free pair of neutral chlorine and lutetium atoms, lowest-lying state found, central collision (b = 0), energy in the centre-of-mass frame | scalar-relativistic r2SCAN (remark: not checked against measurements) | distance of closest approach at 1 eV 1.730 Å | distance of closest approach at 3 eV 1.673 Å | distance of closest approach at 10 eV 1.537 Å | distance of closest approach at 30 eV 1.331 Å | distance of closest approach at 100 eV 1.053 Å | distance of closest approach at 300 eV 0.815 Å
amorphous In-Ga oxide (In:Ga = 3:1), O atom (bonded to 4 In; 2.64 Å from the defect) at an O vacancy holding one H (charge +1; as H on metal; the missing O was bonded to 3 In and 1 Ga; nearest metals In at 2.0 Å, In at 2.2 Å, In at 2.3 Å, Ga at 2.9 Å and In at 3.7 Å) | LAK on r2SCAN geometries (remark: such values missed their lab check; a learned potential made the glass) | oxygen-17 quadrupolar coupling C_Q -2.46 MHz
amorphous In₂O₃ (a-In₂O₃), In atom (bonded to 5 O; 2.71 Å from the defect) at an O vacancy (charge +2; the missing O was bonded to 4 In; nearest metals In at 2.2 Å, In at 2.4 Å, In at 2.4 Å, In at 2.7 Å and In at 4.0 Å) | LAK on r2SCAN geometries (remark: such values missed their lab check, which had only other elements; a learned potential made the glass) | QCC C_Q for In-115 -200 MHz
Ir4/MoS₂ monolayer, freestanding, with 1 in 16 top S atoms vacant, lowest-energy structure found, unreacted with the surface | rev-vdW-DF2 (remark: the same calculation in r2SCAN+rVV10 missed its lab check) | E/atom above the bulk metal 1.99 eV | Eb = (E_slab + n E_atom − E_cluster/slab)/n 5.72 eV
Rh₇B₃ (#186) | r2SCAN+rVV10//rev-vdW-DF2 (remark: not checked against measurements) | harmonic-level free energy change on formation from the elements at 200 °C -0.294 eV per atom | harmonic-level free energy change on formation from the elements at 300 °C -0.299 eV per atom | harmonic-level free energy change on formation from the elements at 400 °C -0.305 eV per atom
wurtzite-type AlN with magnesium substituted on 4.17% and germanium on 4.17% of the cation sites, fully relaxed, single Al₄₄Mg₂Ge₂N₄₈ SQS, single domain | LDA (remark: not checked against measurements) | piezoelectric stress coefficient e33 1.61 C/m2 | piezoelectric stress coefficient e31 -0.65 C/m2 | piezoelectric stress coefficient e15 -0.37 C/m2 | clamped-film piezoelectric coefficient e31,f -1.14 C/m2
C/Ti₅Si₃(0001) adlayer system with atomic C on the mixed Si/Ti termination, 1.44 nm² of surface per periodic cell | optB88-vdW//rev-vdW-DF2 (remark: not checked against measurements; the program warned about an electronic state) | mean formation energy per adsorbate at 0.7 per nm², against CH₄(g) and H₂(g) -1.41 eV
organosilicate glass (SiCOH) with CH2 as a quarter of its bridges (modelled as Si32C16O48H32), one CO molecule, at one cell's bottleneck, in a ring of 8 Si, 2 C and 6 O atoms, centred 1.32 Å from the nearest atom of the undisturbed glass, closest contact O to H 2.35 Å, at the transition state | r2SCAN+rVV10 (remark: the glass is a bond-switching model; the top is approximate, as no saddle converged) | highest harmonic frequency of the guest (host atoms fixed) 2140 cm^-1 | harmonic vibrational frequency of the guest's 2nd highest mode with the glass atoms frozen 290 cm^-1 | 3rd largest harmonic wavenumber of the guest species with the host immobilized 210 cm^-1 | 4th highest harmonic frequency of the guest (host atoms fixed) 140 cm^-1 | 5th highest harmonic frequency of the guest (host atoms fixed) 110 cm^-1
C-type Y₂O₃, C-on-Y substitution, Wyckoff position 24d, coordinated by 6 O at an average distance of 2.28 Å | r2SCAN with HSE06 band edges (remark: the carriers may be the host's own; a charge may not be stable; the host's gap may be too narrow; this method missed its lab check) | (2-/3-) thermodynamic transition level above the valence band edge 5.12 eV | (2-/3-) thermodynamic transition level below the conduction band edge 0.53 eV
the gas-phase ion-pair formation e⁻ + GeH3F → GeH3⁺ + F⁻ + e⁻ | ωB97M-V//ωB97X-D3(BJ) (remark: not checked against measurements) | thermochemical threshold Eth(0 K) 9.88 eV
clean Ag(111), surface Ag atom (bonded to 12 Ag; 2.3 Å below the surface's top heavy atom; one of 16 alike) | PBEsol ΔSCF on r2SCAN+rVV10 geometries | binding energy Eb of the silver 3d5/2 level with respect to the Fermi energy after calibration to one experimental line 368.36 eV | ΔBE(Ag 3d5/2) vs. the substrate peak 0.05 eV
bare Co(0001) vs. methylated a-SiO₂ as a SiOCH model (2.8 nm⁻² Si-CH₃, 1.4 nm⁻² OH), initial uptake of tricarbonyl(trimethylenemethane)ruthenium after the inhibitor bis(dimethylamino)dimethylsilane (100 Pa; a layer with a one-molecule gap in each cell wherever it stays, which leaves Co(0001) and SiOCH with none), precursor pressure of 10 Pa | transition-state theory on r2SCAN+rVV10 (no better than guessing on published processes) (remark: this method missed its lab check on sticking probabilities; first steps on ideal surfaces, not a film's selectivity; one patch of a glass that a learned potential made; the limits are for a further step that takes 1 s or no time; the slab may have a lower form; this approach missed its lab check on selectivity; uptake on Co(0001) may be too high; uptake on SiOCH may be too low) | lower limit of log10 r_uptake(Co(0001)) − log10 r_uptake(SiOCH) at 250 °C 9.7 | lower limit of log10 r_uptake(Co(0001)) − log10 r_uptake(SiOCH) at 350 °C 8.9 | upper limit of log10(R_Co(0001)/R_SiOCH) for uptake at 250 °C 11.1 | upper limit of log10(R_Co(0001)/R_SiOCH) for uptake at 350 °C 12.2
gas-phase reaction Rh(tfac)3 + H2 → RhH(tfac)2 + Htfac, tfac: trifluoroacetylacetonato | PBE0-D3(BJ) (remark: not checked against measurements; oxidative addition wasn't searched) | Δ‡H (one step, 298 K, from separated reactants) 150.0 kJ/mol | S(TS) − ΣS(separated reactants) at 298 K and 1 bar, one step -109 J/(mol K)
an isolated pair of neutral Br and Re atoms, lowest electronic state found | scalar-relativistic r2SCAN | E(HOMO) at a distance of 0.35 Å -3.65 eV | E(HOMO) at a distance of 0.4 Å -4.23 eV | E(HOMO) at a distance of 0.45 Å -4.13 eV | E(HOMO) at a distance of 0.5 Å -4.59 eV | E(HOMO) at a distance of 0.6 Å -4.37 eV | E(HOMO) at a distance of 0.7 Å -4.44 eV
elementary step H₂O* → OH* + H* on the Al-terminated (110) surface of γ-TiAl | rev-vdW-DF2 (remark: this method missed its lab check) | ETS − EIS, with the adsorbed reactant as initial state 0.34 eV | saddle-point energy with respect to the gaseous reactant -0.21 eV
gas-phase DEA reaction TeOF₄ + e⁻ → TeF₄ + O⁻ | ωB97M-V//ωB97X-D3(BJ) (remark: not checked against measurements; unsure, as CCSD(T) disagrees) | thermochemical threshold Eth(0 K) 0.16 eV
HfO2 (Pca21), Al on Hf's site next to a vacancy of O, in its lowest form at each charge | r2SCAN (remark: the supercell may bias an open shell's anisotropy; not checked against measurements) | P_min (q = 0), lowest principal value of the elastic dipole tensor Pij (P > 0 for expansion) -17.0 eV | second-largest principal component of the elastic dipole tensor for charge state 0 (positive if the defect expands the lattice) -11.3 eV | maximum eigenvalue of the elastic dipole tensor Pij for q = 0 (positive = expansive) -1.3 eV
free-standing wz-GaN(0001) (bulk space group P6_3mc, thickness of 4 cation layers), cell: 2×2, cell area: 35 Å², adsorbates per cell: 3 × (F⁻ on positive face + H⁺ on negative face) | LDA on r2SCAN+rVV10 geometries (remark: not checked against measurements; sensitive to the arrangement of H) | ΔE_vac (P+ surface minus P− surface) 3.31 eV
amorphous indium gallium zinc oxide with an atomic ratio of In:Ga:Zn = 2:1:1, O atom (bonded to 1 In and 2 Ga; 2.60 Å from the defect) at an O vacancy holding one H (charge -1; as H on metal; the missing O was bonded to 1 In, 1 Ga and 1 Zn; nearest metals In at 2.2 Å, In at 2.6 Å, Ga at 3.3 Å, Zn at 3.6 Å and Ga at 3.8 Å) | HSE06 on r2SCAN geometries (remark: such values missed their lab check; a learned potential made the glass; it may ionize in a larger cell; metals trap two of the electrons, and in HSE06 such forms are almost never as stable as charge +1; includes a lasting rearrangement of the glass) | oxygen-17 quadrupolar coupling C_Q 4.91 MHz
CuAu-I ordered InGaAs₂, Si-on-Ga substitution, ordered alloy, lowest-energy configuration for each charge state | DD-r2SCAN (remark: not checked against measurements) | defect relaxation volume in charge state +1 at EF = E_VBM -2.0 Å3 | relaxation volume of the defect with charge +1, electron chemical potential at the CBM 13.9 Å3 | gradient of formation energy against tensile biaxial strain, (001) plane, charge +1, p-type limit (EF at VBM) -19 meV/% | uniaxial-stress strain coefficient of the formation energy along [100], indexed in the tetragonal cell, tensile strain positive, q = +1, Fermi energy at the valence-band edge -10 meV/%
amorphous indium gallium zinc oxide with an atomic ratio of In:Ga:Zn = 2:2:1, O atom (bonded to 1 In and 2 Ga at 1.80 to 2.15 Å), non-defective cell, melt-quench realization 5 | LAK on r2SCAN geometries (remark: such values missed their lab check; a learned potential made the glass) | oxygen-17 quadrupolar coupling C_Q 4.74 MHz
amorphous InGaZnO4, Zn atom (neighbours O at 1.91, 1.93, 1.97 and 2.09 Å; nearest metal Ga at 3.06 Å; 4.44 Å from the defect) at an O vacancy holding one H (charge 0; as H on metal; the missing O was bonded to 2 Ga and 1 Zn; nearest metals Ga at 1.9 Å, Zn at 2.5 Å, Ga at 2.9 Å, Ga at 3.0 Å and In at 3.6 Å) | LAK on r2SCAN geometries (remark: a learned potential made the glass; this form is never the stable one in HSE06) | s-like net spin within the atom's PAW radius 0.002 electrons | α minus β p-electron population in the atom's PAW sphere 0.002 electrons | d component of the site-projected spin magnetisation (PAW sphere) 0.001 electrons
amorphous indium gallium zinc oxide with an atomic ratio of In:Ga:Zn = 4:1:1, O atom (bonded to 2 Ga and 1 Zn; 2.48 Å from the defect) at an O vacancy holding one H (charge -1; as H on metal; the missing O was bonded to 1 In and 2 Ga; nearest metals Zn at 1.7 Å, In at 1.8 Å, In at 2.3 Å, In at 2.4 Å and Ga at 3.5 Å) | LAK on r2SCAN geometries (remark: such values missed their lab check; a learned potential made the glass; metals trap two of the electrons, and in HSE06 such forms are almost never as stable as charge +1) | oxygen-17 quadrupolar coupling C_Q 5.03 MHz
clean Co(0001), HfCl4 adsorbed on a full inhibitor layer of acetylacetone (enol) (bound by Hacac → C5H7O2* + ½ H2; 2.7 per nm²), cell footprint 1.47 nm² | optB88-vdW//r2SCAN+rVV10 (remark: not checked against measurements) | adsorption energy for molecular (undissociated) adsorption, negative if favourable -0.50 eV
the gas-phase reaction Si(allyl)Me3 → SiMe3 + allyl | a collision-limit estimate on PBE0-D3(BJ) (remark: not checked against measurements) | log10 k∞ (s⁻¹), upper bound, 200 °C -14.5 | log10 k∞ (s⁻¹), upper bound, 300 °C -8.7 | log10 k∞ (s⁻¹), upper bound, 400 °C -4.6
amorphous indium gallium zinc oxide with an atomic ratio of In:Ga:Zn = 3:1:2, Zn atom (bonded to 4 O; 2.32 Å from the defect) at an O vacancy (charge 0; the missing O was bonded to 1 In and 3 Zn; nearest metals In at 1.7 Å, Zn at 2.0 Å, Zn at 2.3 Å, Zn at 2.5 Å and Zn at 3.4 Å) | r2SCAN (remark: not checked against measurements; a learned potential made the glass; it may ionize in a larger cell; with the core hole its sign may differ) | initial-state contribution to the Zn 1s binding energy shift from the average over Zn atoms in the defect-free film 0.61 eV | initial-state chemical shift of the Zn 1s XPS binding energy from the same atom's defect-free value 0.70 eV
an isolated pair of neutral Fe and In atoms, lowest electronic state found, the interaction energy over the bare nuclei's repulsion | scalar-relativistic r2SCAN (remark: not checked against measurements) | screening function χ at an internuclear separation of 1.3 Å 0.00298 | screening function χ at an internuclear separation of 1.4 Å 0.00206 | screening function χ at an internuclear separation of 1.5 Å 0.00140 | screening function χ at an internuclear separation of 1.6 Å 0.000927 | screening function χ at an internuclear separation of 1.8 Å 0.000361 | screening function χ at an internuclear separation of 2 Å 5.02e-05
gaseous MoCl2(CO)2, name: dicarbonyldichloromolybdenum | B2GP-PLYP-D3(BJ)//ωB97X-D3(BJ) (remark: not checked against measurements) | ionisation energy (vertical) 8.65 eV | adiabatic IE 8.34 eV | vertical electron affinity 2.57 eV | adiabatic electron affinity Eea 3.04 eV | negative-ion vertical detachment energy 3.40 eV
4H-SiC, N–N complex (Nᵢ–Nᵢ), 4H polytype, charge +1, spin 1/2, about C1 symmetry, nucleus: Si with 4 C at 1.85 to 1.90 Å, 2.77 Å from the atom with the most spin | HSE06 (remark: this charge is never the stable one; the isotropic part lacks core polarization) | ²⁹Si principal hyperfine coupling constant (smallest in magnitude) -80.9 MHz | middle principal silicon-29 HFC value by magnitude -81.1 MHz | largest-magnitude principal value of the ²⁹Si hyperfine tensor -125 MHz
SiF₃CH₃* → CH₃* + SiF₃* on Si-terminated PtSi(011) (lattice parameters b < a < c) | harmonic transition-state theory on rev-vdW-DF2 (remark: this method missed its lab check on barriers) | log10 kf(200 °C) in s⁻¹ -5.6 | log10 kf(300 °C) in s⁻¹ -2.6 | log10 kf(400 °C) in s⁻¹ -0.5 | log10 of the reverse rate constant in s⁻¹ at 300 °C, per site at unit coverages -11.4 | reactive sticking coefficient at 300 °C (log10) -15.8
AlH(CH₃)Cl* dissociation into AlHCl* and CH₃* on the Al/Co-terminated CoAl(110) surface | harmonic transition-state theory on rev-vdW-DF2 (remark: this method missed its lab check on barriers; no saddle, as the path falls straight to the products) | log10 kf(200 °C) in s⁻¹ 10.2 | log10 kf(300 °C) in s⁻¹ 10.5 | log10 kf(400 °C) in s⁻¹ 10.8 | log10 of the reverse rate constant in s⁻¹ at 300 °C, per site at unit coverages 8.5 | reactive sticking coefficient at 300 °C (log10) 0.0
bare W(110), reaction Hf(OiPr)4 → Hf(OiPr)3* + OiPr* (Hf(OiPr)4 = tetraisopropoxohafnium) at a full inhibitor layer of bis(dimethylamino)dimethylsilane (bound by SiMe2(NMe2)2 → SiC4H12N* + C2H6N*; 1.3 per nm²), 1.48 nm² cell, gas at 10 Pa | transition-state theory on optB88-vdW//r2SCAN+rVV10 (remark: not checked against measurements; from a constrained structure, not a true saddle; the inhibitors move aside, over an unknown barrier; with estimated vibrations) | log10 k_fwd (k_fwd in s⁻¹, adsorbed reactant) at 250 °C -13.8